crystal & symmetry & case & functional & remark & result \\
\hline
elementary step HCHO(ad) → CH2(ad) + O(ad) on acac-modified Ir(111) (ligand density 3.1 nm⁻²) & - & 1.61 nm² cell, acac: acetylacetonate & rev-vdW-DF2 & this method missed its lab check on clean surfaces' barriers; the layer has a lower arrangement that the search missed; the barrier may be too high, as the path starts above the reactants' lowest state; the search may have missed a lower arrangement of the layer; the clean surface's cell may differ in width & energy of the transition state less that on the clean surface, both relative to the gas 0.76 eV \\
hydroxylated monoclinic HfO2(001) surface (7.6 bridging OH/nm²) & - & N atom (bonded to 2 C and Hf, and to Hf of the surface) of intact adsorbed HfCp(NMe2)3, θ = 0.95 nm⁻² & PBEsol ΔSCF on r²SCAN+rVV10 geometries & its lab check passed, but had no case like this; partly dissociated, with a bond stretched by over 18%; at best metastable, as a reacted form is lower & core-level N 1s binding energy (from the vacuum level of the adsorbate-free surface, calibrated to one measured line) 402.73 eV \\
reaction Si2Cl6* → 2 SiCl3* on Ni/Si-terminated NiSi(111) precovered with 1.9 Me-amd per nm² & - & 1.54 nm² cell, Me-amd: N,N'-dimethylacetamidinate & harmonic transition-state theory on RPBE//rev-vdW-DF2 & the search may have missed a lower arrangement of the layer; only an estimate, as no saddle converged; may be too fast, as any rise to the separated fragments isn't counted & log10 of the reaction probability per collision from the gas (300 °C, if the layer doesn't block it) -21.3 \\
reaction 2 MoCl4(g) + 8/3 (CH3)3CNH2(g) → Mo2N(s) + 8/3 CH3C(CH2)CH3(g) + 5/6 N2(g) + 8 HCl(g) & - & - & r²SCAN+rVV10//rev-vdW-DF2 & this method missed its lab check, putting depositions too far uphill & electronic reaction energy 5.26 eV; reaction free energy with each gas at 1 bar (200 °C) -0.13 eV; reaction free energy with each gas at 1 bar (300 °C) -1.04 eV; reaction free energy with each gas at 1 bar (400 °C) -1.95 eV \\
GaN & - & nearest-neighbor Fe_Ga–N_i pair, charge 0, spin 2, about Cs symmetry, nucleus: Ga with 4 N at 1.94 to 1.96 Å, 3.18 Å from the atom with the most spin & r²SCAN on HSE06 geometries & the isotropic part lacks core polarization; in a test radical the isotropic part was over 25% off the all-electron value & isotropic ⁶⁹Ga hyperfine coupling a 1.93 MHz; axial ⁶⁹Ga hyperfine coupling b (A∥ = a + 2b) 0.72 MHz \\
wurtzite AlN & P63mc & Ag on Al's site, charge 0, spin 1, about C1 symmetry, nucleus: N with 3 Al at 1.83 to 1.87 Å and 1 Ag at 2.12 Å, 3.49 Å from the atom with the most spin & HSE06 & - & isotropic ¹⁴N hyperfine coupling a 5.59 MHz; axial ¹⁴N hyperfine coupling b (A∥ = a + 2b) 6.10 MHz; quadrupole coupling eQVzz/h of ¹⁴N 2.47 MHz; field-gradient asymmetry η 0.19; net spin on the atom (in its Voronoi cell) 0.265 electrons; net s spin on the atom (in its PAW sphere) 0.007 electrons \\
hydroxylated hexagonal La2O3(0001) with a surface OH concentration of 10.0 × 10¹⁴ cm⁻² & - & surface O atom (bonded to H and 2 La, and to Al of the adsorbate; 0.2 Å above the adsorbate-free surface's top heavy atom) beside the adsorbed product of the step O-AlMeCl* + H2O → O-AlCl(OH)* + CH4 (earlier: AlMe2Cl monomer binds at O-H and loses Me as CH4), θ = 0.83 nm⁻² & r²SCAN on r²SCAN+rVV10 geometries & one of several forms of this termination; the surface is metastable, as it has a lower form; the product may have lower forms & Bader charge of O (ground state) -1.45 e \\
near-interface Si dangling bond (back bonds: 2 Si, 1 O) in Al2O3 on Si(001) & - & 0.6 Å into the Si from interface 1, the upper (001) face of Si against Al2O3, total charge 0, reaction: Si• + H2S → Si-SH + H & RPBE & one path at one site in one model; the bonds that change differ from those named; the released atom ends up bonded, not free; only one step of a longer route, starting from an intermediate; not checked against measurements & energy of the transition state relative to the neutral dangling bond alone and H2S in the gas 1.78 eV; energy of the final state relative to the neutral dangling bond alone and H2S in the gas 1.69 eV \\
amorphous mixed oxide of indium, gallium and zinc in the atomic proportions 1:4:1 & - & Zn atom (bonded to 5 O; 3.92 Å from the defect) at an O vacancy holding two H (charge 0; as two H on metals; the missing O was bonded to 3 Ga and 1 Zn; nearest metals Ga at 1.7 Å, Ga at 2.0 Å, Ga at 2.4 Å, Zn at 2.7 Å and Ga at 3.5 Å) & r²SCAN & not checked against measurements; a learned potential made the glass; with the core hole its sign may differ & initial-state Zn 1s binding-energy shift (relative to its element's mean in the defect-free film) -0.34 eV; initial-state Zn 1s binding-energy shift (relative to the same atom without the defect) 0.07 eV \\
oxidation of the Si-Si bond in the silicon cluster model SiF3-SiH2F by H2O2 in aqueous solution & - & with 3 extra water molecules treated explicitly, 1 mol L⁻¹ etchant, oxidation via a multistep mechanism & PBE0-D3(BJ)/SMD//B3LYP-D4 & this method missed its lab check & Gibbs energy of the product complex relative to the separated reactants (25 °C) -545.9 kJ/mol \\
an antiparallel bilayer of MgI2 in AbC AcB stacking & - & sites lettered from the bottom, anions in capitals & HSE06 on r²SCAN+rVV10 geometries & not checked against measurements & calculated band gap 4.49 eV \\
Al(CH3)3* → Al(CH3)2* + CH3* on I-precovered (5.2 nm⁻²) Al/Sc-terminated Al3Sc(111) & - & cell cross-section 1.16 nm^2 & rev-vdW-DF2 & this method missed its lab check on clean surfaces' barriers; the layer rearranges into a higher form than its reference, and a lower one may exist; it binds differently on the clean surface & energy of the transition state less that on the clean surface, both relative to the gas 0.78 eV \\
single iridium adatom on silver (111) subjected to 3% in-plane biaxial compression & - & - & PBEsol & the same calculation in r2SCAN+rVV10 missed its lab check on metal adatoms; functionals disagree on its spin & adsorption energy from the free atom (negative if bound) -3.857 eV \\
Hhfac adsorbed on Al/Cu-terminated η2-CuAl(001) (axes b < c < a) & - & Hhfac: hexafluoroacetylacetone (enol) & rev-vdW-DF2 & this method missed its lab check & adsorption energy (negative if bound) -2.96 eV; formation energy (against H2O(g), CH4(g), HF(g) and H2(g)) 6.79 eV \\
the reaction CH2C(C)CH2* → CH2C(C)CH* + H* on Al/Ru-terminated RuAl(110) & - & - & rev-vdW-DF2 & not checked against measurements & reaction energy (each species adsorbed separately) -0.04 eV \\
clean W(110) & - & C atom (bonded to H and 2 C, and to W of the surface; one of 2 alike) of intact adsorbed benzotriazole, θ = 0.88 nm⁻² & PBEsol ΔSCF on r²SCAN+rVV10 geometries & its lab check passed, but had no case like this & core-level C 1s binding energy (from the Fermi level, calibrated to one measured line) 284.17 eV \\